{"formula": "LaMgGa2", "sg": "Pnma", "xc": "r2SCAN", "field gradient Vzz (La) [×10²¹ V/m²]": -2.54, "field gradient's asymmetry (La)": 0.94, "quadrupole coupling size (La) [MHz]": 12.6, "highest NQR line (La) [MHz]": 2.45, "field gradient Vzz (Mg) [×10²¹ V/m²]": 0.61, "field gradient's asymmetry (Mg)": 0.60}
{"formula": "orthorhombic In₂Pt₃Si", "sg": "#63", "xc": "r2SCAN", "field gradient Vzz (In) [×10²¹ V/m²]": -11.3, "field gradient's asymmetry (In)": 0.01, "quadrupole coupling size (In) [MHz]": 210, "highest NQR line (In) [MHz]": 35.0, "field gradient Vzz (Si) [×10²¹ V/m²]": 2.55, "field gradient's asymmetry (Si)": 0.41}
{"formula": "LaCrO3", "sg": "Pnma", "xc": "r2SCAN+U", "field gradient Vzz (La) [×10²¹ V/m²]": -10.5, "field gradient's asymmetry (La)": 0.32, "quadrupole coupling size (La) [MHz]": 52.2, "highest NQR line (La) [MHz]": 11.1, "field gradient Vzz (Cr) [×10²¹ V/m²]": -0.191, "field gradient's asymmetry (Cr)": 0.22}
{"formula": "CaBi", "sg": "P4/mmm", "xc": "r2SCAN+rVV10", "field gradient Vzz (Ca) [×10²¹ V/m²]": -0.77, "field gradient's asymmetry (Ca)": 0.03, "quadrupole coupling size (Ca) [MHz]": 0.759, "highest NQR line (Ca) [MHz]": 0.163, "field gradient Vzz (Bi) [×10²¹ V/m²]": -54.3, "field gradient's asymmetry (Bi)": 0.04}
{"formula": "monoclinic In₂ScTmTe₄", "sg": "#10", "xc": "r2SCAN+rVV10", "field gradient Vzz (Sc) [×10²¹ V/m²]": -0.55, "field gradient's asymmetry (Sc)": 0.14, "quadrupole coupling size (Sc) [MHz]": 2.93, "highest NQR line (Sc) [MHz]": 0.627}
{"formula": "rhombohedral LiC₃O₃N₃H₃Cl", "sg": "#160", "xc": "r2SCAN+rVV10", "field gradient Vzz (Li) [×10²¹ V/m²]": 0.069, "field gradient's asymmetry (Li)": 0.00, "quadrupole coupling size (Li) [MHz]": 0.067, "highest NQR line (Li) [MHz]": 0.033, "field gradient Vzz (C) [×10²¹ V/m²]": 2.53, "field gradient's asymmetry (C)": 0.52}
{"formula": "orthorhombic SnInMgY", "sg": "#47", "xc": "r2SCAN", "field gradient Vzz (Y) [×10²¹ V/m²]": -1.13, "field gradient's asymmetry (Y)": 0.18, "field gradient Vzz (Mg) [×10²¹ V/m²]": 0.71, "field gradient's asymmetry (Mg)": 0.54, "quadrupole coupling size (Mg) [MHz]": 3.40, "highest NQR line (Mg) [MHz]": 0.970}
{"formula": "Sc3MnC3", "sg": "Cmcm", "xc": "r2SCAN", "field gradient Vzz (Mn) [×10²¹ V/m²]": -6.06, "field gradient's asymmetry (Mn)": 0.44, "quadrupole coupling size (Mn) [MHz]": 48.3, "highest NQR line (Mn) [MHz]": 14.0}
{"formula": "tetragonal MgLaGe", "sg": "#129", "xc": "r2SCAN", "field gradient Vzz (La) [×10²¹ V/m²]": 6.03, "field gradient's asymmetry (La)": 0.00, "quadrupole coupling size (La) [MHz]": 30.0, "highest NQR line (La) [MHz]": 6.44, "field gradient Vzz (Mg) [×10²¹ V/m²]": -0.42, "field gradient's asymmetry (Mg)": 0.00}
{"formula": "tetragonal EuCe₂S₂F₄", "sg": "#139", "xc": "r2SCAN", "field gradient Vzz (Eu) [×10²¹ V/m²]": -2.59, "field gradient's asymmetry (Eu)": 0.20, "quadrupole coupling size (Eu) [MHz]": 56.6, "highest NQR line (Eu) [MHz]": 16.8, "field gradient Vzz (S) [×10²¹ V/m²]": -2.39, "field gradient's asymmetry (S)": 0.11}
{"formula": "orthorhombic NiSr₃P₂", "sg": "#62", "xc": "r2SCAN+rVV10", "field gradient Vzz (Ni) [×10²¹ V/m²]": 14.1, "field gradient's asymmetry (Ni)": 0.23, "quadrupole coupling size (Ni) [MHz]": 55.1, "highest NQR line (Ni) [MHz]": 27.8}
{"formula": "monoclinic C₁₉H₁₈O", "sg": "#5", "xc": "r2SCAN+rVV10", "field gradient Vzz (O) [×10²¹ V/m²]": -17.5, "field gradient's asymmetry (O)": 0.15, "quadrupole coupling size (O) [MHz]": 10.8, "highest NQR line (O) [MHz]": 3.23}
{"formula": "rhombohedral Rh₃Zr₂Mg₂", "sg": "#166", "xc": "r2SCAN", "field gradient Vzz (Mg) [×10²¹ V/m²]": -1.43, "field gradient's asymmetry (Mg)": 0.00, "quadrupole coupling size (Mg) [MHz]": 6.87, "highest NQR line (Mg) [MHz]": 2.06, "field gradient Vzz (Zr) [×10²¹ V/m²]": 8.28, "field gradient's asymmetry (Zr)": 0.00}
{"formula": "tetragonal ZnPt₂Ti₂", "sg": "#127", "xc": "r2SCAN", "field gradient Vzz (Ti) [×10²¹ V/m²]": -3.98, "field gradient's asymmetry (Ti)": 0.97, "quadrupole coupling size (Ti) [MHz]": 23.8, "highest NQR line (Ti) [MHz]": 4.58, "field gradient Vzz (Zn) [×10²¹ V/m²]": 4.32, "field gradient's asymmetry (Zn)": 0.00}
{"formula": "orthorhombic Cs₅OBrCl₂", "sg": "#71", "xc": "r2SCAN+rVV10", "field gradient Vzz (O) [×10²¹ V/m²]": -2.75, "field gradient's asymmetry (O)": 0.01, "quadrupole coupling size (O) [MHz]": 1.70, "highest NQR line (O) [MHz]": 0.510, "field gradient Vzz (Br) [×10²¹ V/m²]": 2.43, "field gradient's asymmetry (Br)": 0.21}
{"formula": "monoclinic Ba₂NpCmO₆", "sg": "#12", "xc": "r2SCAN+U", "field gradient Vzz (Ba) [×10²¹ V/m²]": -7.60, "field gradient's asymmetry (Ba)": 0.65, "quadrupole coupling size (Ba) [MHz]": 43.4, "highest NQR line (Ba) [MHz]": 23.2}
{"formula": "tetragonal Fe₅CaSr₄O₁₅", "sg": "#83", "xc": "r2SCAN+U", "field gradient Vzz (Sr) [×10²¹ V/m²]": 0.41, "field gradient's asymmetry (Sr)": 0.87, "quadrupole coupling size (Sr) [MHz]": 3.06, "highest NQR line (Sr) [MHz]": 0.477, "field gradient Vzz (Ca) [×10²¹ V/m²]": 0.01}
{"formula": "monoclinic YAgKBr₆", "sg": "#5", "xc": "r2SCAN+rVV10", "field gradient Vzz (Y) [×10²¹ V/m²]": -3.66, "field gradient's asymmetry (Y)": 0.68}
{"formula": "hexagonal Hg₂KO₂I", "sg": "#180", "xc": "r2SCAN+rVV10", "field gradient Vzz (K) [×10²¹ V/m²]": 2.52, "field gradient's asymmetry (K)": 0.15, "quadrupole coupling size (K) [MHz]": 3.67, "highest NQR line (K) [MHz]": 1.84, "field gradient Vzz (O) [×10²¹ V/m²]": -13.0, "field gradient's asymmetry (O)": 0.92}
{"formula": "monoclinic PdFeSb₆", "sg": "#12", "xc": "r2SCAN", "field gradient Vzz (Fe) [×10²¹ V/m²]": -1.21, "field gradient's asymmetry (Fe)": 0.76}
{"formula": "tetragonal AlGaRh₂Fe₂Zr₂", "sg": "#115", "xc": "r2SCAN", "field gradient Vzz (Fe) [×10²¹ V/m²]": -6.28, "field gradient's asymmetry (Fe)": 0.21, "field gradient Vzz (Rh) [×10²¹ V/m²]": -1.17, "field gradient's asymmetry (Rh)": 0.36, "field gradient Vzz (Ga) [×10²¹ V/m²]": 1.06, "field gradient's asymmetry (Ga)": 0.00}
{"formula": "La2Rh2Pd4B", "sg": "P4/mmm", "xc": "r2SCAN", "field gradient Vzz (La) [×10²¹ V/m²]": 1.27, "field gradient's asymmetry (La)": 0.00, "quadrupole coupling size (La) [MHz]": 6.32, "highest NQR line (La) [MHz]": 1.35, "field gradient Vzz (Rh) [×10²¹ V/m²]": -6.14, "field gradient's asymmetry (Rh)": 0.15}
{"formula": "orthorhombic ZnCoTa", "sg": "#63", "xc": "r2SCAN", "field gradient Vzz (Ta) [×10²¹ V/m²]": 8.66, "field gradient's asymmetry (Ta)": 0.37, "quadrupole coupling size (Ta) [MHz]": 664, "highest NQR line (Ta) [MHz]": 140, "field gradient Vzz (Co) [×10²¹ V/m²]": 2.33, "field gradient's asymmetry (Co)": 0.61}
{"formula": "orthorhombic Nb₃BP", "sg": "#63", "xc": "r2SCAN", "field gradient Vzz (B) [×10²¹ V/m²]": -0.32, "field gradient's asymmetry (B)": 0.39, "quadrupole coupling size (B) [MHz]": 0.315, "highest NQR line (B) [MHz]": 0.162, "field gradient Vzz (P) [×10²¹ V/m²]": -2.37, "field gradient's asymmetry (P)": 0.77}